{"formula": "monoclinic HfO2", "sg": "P21/c", "case": "interstitial Co, net spin 2 μB at charge +1 and 1 μB at charge 0, in a metastable form at charge 0", "xc": "HISS + one-dimensional multiphonon theory with HSE06 coupling", "remark": "near or past the s-wave limit, so it only shows fast capture; such values missed their lab check badly, and real capture can be far faster", "direct multiphonon capture cross-section at 300 K (electron capture at charge +1) [cm²]": 3.6e-13}
{"formula": "β-Si3N4", "case": "niobium substitutional on silicon, total magnetization (μB): 0 for q = -3, 1 for q = -4, metastable minimum for q = -3", "xc": "HSE06 + one-dimensional multiphonon theory", "remark": "one charge is never the lowest (negative U); an unsure charge correction; the repulsion is overstated; such values missed their lab check badly, and real capture can be far faster", "direct multiphonon capture cross-section at 300 K (electron capture at charge -3) [cm²]": 4.7e-23, "direct multiphonon capture cross-section at 450 K (electron capture at charge -3) [cm²]": 4.1e-22, "direct multiphonon capture coefficient at 300 K (electron capture at charge -3) [cm³/s]": 6.5e-16, "activation energy of the capture cross-section near 300 K (electron capture at charge -3) [eV]": 0.15}
{"formula": "diamond cubic Si", "sg": "Fd-3m", "case": "Sn on Si's site next to interstitial Si, net spin 1 μB at charge +1 and 0 μB at charge 0, in a metastable form at charge +1", "xc": "r2SCAN + one-dimensional multiphonon theory with HSE06 coupling", "remark": "one charge is never the lowest (negative U); it has rearranged away from the named sites; the pair isn't bound at some charges; one vibration describes it poorly; such values missed their lab check badly, and real capture can be far faster", "direct multiphonon capture cross-section at 300 K (hole capture at charge 0) [cm²]": 4.7e-14}
{"formula": "wurtzite GaN", "case": "lithium substitutional on gallium, total magnetic moment 2 μB for q = 0 and 1 μB for q = -1", "xc": "r2SCAN + one-dimensional multiphonon theory with HSE06 coupling", "remark": "from an extrapolated curve; near or past the s-wave limit, so it only shows fast capture; such values missed their lab check badly, and real capture can be far faster", "direct multiphonon capture cross-section at 300 K (hole capture at charge -1) [cm²]": 2.6e-13}